Simulation summary

Within revTPSS, CuCdAlS3 in Cm ((001) plane strained biaxially by +1%) is found to have a calculated E_g (direct) of 0.774 eV.
Within hybrid DFT (HSE06), hafnium germanate in I41/a (+1.2% uniaxial strain parallel to [100]) is found to have a calculated E_g (direct) of 6.251 eV.
Within rMS-RPBEl, KAgC2 in P4/mmm ((110) plane strained biaxially by -1.5%) is found to have a calculated E_g (direct) of 2.744 eV.
Rb3NbSeTe3 in R3m (ε_biax = +2.4% in the (0001) plane, all other strains zero) was studied in GW (G0W0@r2SCAN), where its calculated E_g (direct) equals 2.746 eV.
CaB2Se4 in Cccm (lattice fixed to that of CaB2S4) was studied in DFT (r2SCAN), where its calculated E_g (direct) equals 1.421 eV.
Hg3Se2Te in P3m1 (lattice fixed to that of Cd3Se2Te) was studied in LC-ωPBE, where its calculated E_g (direct) equals 3.803 eV.
RbCdP in P63/mmc was studied in DFT (r2SCAN), where its calculated E_g (direct) equals 0.627 eV.
Sr2Pb in Fm-3m was studied in hybrid DFT (HSE06), where its calculated E_g (direct) equals 0.892 eV.
Within rSCAN, Ag2Ga2GeO6 in C2/m (external pressure of 9 GPa) is found to have a calculated E_g (direct) of 1.629 eV.
Hf3TeSe8 in R-3m was studied in hybrid DFT (HSE06), where its calculated E_g (direct) equals 1.659 eV and its hole eff. mass (directional harmonic avg.) equals 0.457 m_0.
Within PBE0-1/3, Al7P2As3Sb2 in R3m (ε_biax = +3% in the (10-10) plane, all other strains zero) is found to have a calculated E_g (direct) of 2.039 eV.
Within hybrid DFT (HSE06), RbAgSeTe2 in C2/c (remark: doubtful) is found to have a calculated E_g (direct) of 0.510 eV.
Within hybrid DFT (HSE06), RbCaCO3F in P-6m2 (on the lattice of RbSrCO3F) is found to have a calculated E_g (direct) of 5.766 eV.
SrPdH4 in Immm was studied in evGW0@PBEsol, where its calculated E_g (direct) equals 3.252 eV.
Within DFT (PBEsol), Sr3BAsO3 in P63/mmc (on the lattice of Ca3BAsO3) is found to have a calculated E_g (direct) of 2.093 eV.
Within B3PW91, KMgAsCl6 in P312 is found to have a calculated E_g (direct) of 4.917 eV.
Within PBE0, Ru3As7P5 in P1 (+2% uniaxial strain parallel to [010]) is found to have a calculated E_g (direct) of 2.386 eV.
Within TASK, LiPbTeF in P4/nmm (at 6 GPa) is found to have a calculated E_g (direct) of 2.048 eV.
Sn5Si3 in Amm2 was studied in TASK, where its calculated E_g (direct) equals 0.259 eV.
CsSnCO3F in P-6m2 was studied in mBJ, where its calculated E_g (direct) equals 3.956 eV.
LiICl2 in R-3m was studied in rMS-RPBEl (remark: doubtful: it relaxed to a cell whose proportions differ from the given one's by over 8%), where its calculated E_g (direct) equals 2.687 eV.
Within optB88-vdW, Cs4Au2PBi in Amm2 is found to have a calculated E_g (direct) of 0.955 eV.
Cs2KRbAu2P2 in Pm (at 8 GPa) was studied in evGW@r2SCAN, where its calculated E_g (direct) equals 1.375 eV.
ScAlN2 in R-3m was studied in WC, where its calculated E_g (direct) equals 1.453 eV.